First-principles data

SrAgSBr (space group P4/nmm) by GGA-PBEsol -> calculated band gap 0.9 eV